* β-YbAlB4: r²SCAN reflectance at 450 nm 38 %, reflectance at 550 nm 45 %, reflectance at 633 nm 49 %, reflectance at 650 nm 50 %